DFT results

ordered Ge₀.₂₅Si₀.₇₅ (space group P4̄m2), ruthenium substituting for germanium, atomically ordered alloy; r²SCAN; distance from the Ru atom to its nearest neighbour, Si (charge 0): 2.31 Å; displacement of the Ru atom from the lattice site (charge 0): 0.03 Å
4H-SiC (space group P63mc), Ru on C's site, on the 2a site with 4 Si neighbours at a mean 1.89 Å; DD-RSH-CAM; distance from the Ru atom to its nearest neighbour, Si (charge -1): 2.18 Å; displacement of the Ru atom from the lattice site (charge -1): 0.54 Å; distance from the Ru atom to its nearest neighbour, Si (charge -2): 2.20 Å; displacement of the Ru atom from the lattice site (charge -2): 0.62 Å
Si, substitutional ruthenium dopant; HSE06; distance from the Ru atom to its nearest neighbour, Si (charge 0): 2.31 Å; displacement of the Ru atom from the lattice site (charge 0): 0.05 Å